Calculated properties

a-InGaZnO4 (low density, 4.75 g/cc), Zn atom (bonded to 4 O; 3.02 Å from the defect) at interstitial H (charge -1; as a hydroxyl; nearest metals Ga at 2.3 Å, Zn at 2.5 Å, Ga at 2.7 Å, Ga at 2.8 Å and Zn at 3.0 Å)
functional: r2SCAN
remark: such values missed their lab check; a learned potential made the glass; it may ionize in a larger cell; metals trap two of the electrons, and in HSE06 such forms are almost never as stable as charge +1; includes a lasting rearrangement of the glass
⁶⁷Zn quadrupole coupling constant (C_Q): -28.1 MHz
η_Q: 0.35